Simulation summary

[harmonic transition-state theory on r2SCAN+rVV10//rev-vdW-DF2] dissociation of adsorbed CH2CH2CH2C into adsorbed CHCH2CH2C and H on Ru(0001) (remark: the same calculation in rev-vdW-DF2 missed its lab check on barriers): log10(kf/s⁻¹) at 200 °C = 10.4, log10(kf/s⁻¹) at 300 °C = 10.9, log10(kf/s⁻¹) at 400 °C = 11.3, log₁₀(k_−1/s⁻¹), reverse step, per site with θ = 1 for each reacting adsorbate, T = 300 °C = 7.3
[harmonic transition-state theory on r2SCAN+rVV10//rev-vdW-DF2] CHCHO* → HCO* + CH* on Mo(321) (remark: the same calculation in rev-vdW-DF2 missed its lab check on barriers): log10(kf/s⁻¹) at 200 °C = 3.4, log10(kf/s⁻¹) at 300 °C = 5.1, log10(kf/s⁻¹) at 400 °C = 6.3, log₁₀(k_−1/s⁻¹), reverse step, per site with θ = 1 for each reacting adsorbate, T = 300 °C = 2.7